First-principles data

Ir2TlSi2 [P-3m1] by GGA-PBEsol => N(EF) 0.275 states/eV per atom
face-centered cubic platinum by WC => N(EF) 2.078 states/eV per atom, average Fermi velocity 3.909 10⁵ m/s
ScCd₄ [I4/m, tetragonal], under uniaxial strain of -1% in the [001] direction by GGA-PBEsol => N(EF) 0.526 states/eV per atom, strain energy 0.602 meV atom⁻¹, uniaxial normal stress (compression negative) -0.781 GPa
CrMoCN [P3m1, trigonal], biaxially strained by +2% in the (0001) plane by r²SCAN => N(EF) 0.438 states/eV per atom, average Fermi velocity 2.748 10⁵ m/s, spin polarisation in the vicinity of the Fermi level 10.95 %, highest spin magnetic moment among all atomic sites 1.222 μ_B
Rb₂NbPAs [Immm, orthorhombic] by GGA-PBE => N(EF) 1.809 states/eV per atom
CoSb₆Se₂ [P6̄2m, hexagonal] by GGA-PBEsol => N(EF) 0.694 states/eV per atom
RuCoGa₂ [P4/mmm, tetragonal] by GGA-PBEsol => N(EF) 0.483 states/eV per atom, average Fermi velocity 4.213 10⁵ m/s
LaYPt₄Ge₄ [P4mm, tetragonal] by GGA-PBE => N(EF) 0.552 states/eV per atom
B₂NSb [P3m1, trigonal], biaxially strained by +2% in the (0001) plane by PBE+SOC => N(EF) 0.228 states/eV per atom
AgCuAl2 [P2/m], +1.2% biaxial strain in the (001) plane by r²SCAN => N(EF) 0.278 states/eV per atom, average Fermi velocity 9.115 10⁵ m/s, strain energy 1.772 meV atom⁻¹, direction-averaged in-plane stress σip (positive for tension) 1.589 GPa
manganese telluride (MnTe) [P6₃/mmc, hexagonal], at p = 16 GPa by revTPSS (remark: doubtful: a missing or small moment may come from starting with too little spin, or none) => N(EF) 0.699 states/eV per atom, average Fermi velocity 3.943 10⁵ m/s
TiNbN₂ [P3m1, trigonal] by DFT-LDA => N(EF) 0.679 states/eV per atom, average Fermi velocity 3.071 10⁵ m/s